| crystal | case | method | remark | initial mean ICOHP of intact Cu–Cu backbonds, surface Cu later bonded to 1 added Br [eV] | post-modification mean ICOHP of surviving Cu-Cu back bonds at surface Cu bonded to 1 added Br [eV] |
|---|---|---|---|---|---|
| Br/Cu(100) with 3.9 Br atoms nm⁻² adsorbed on the originally clean surface | 1.01 nm² cell | r2SCAN+rVV10 | from a provisional projection | -0.91 | -0.87 |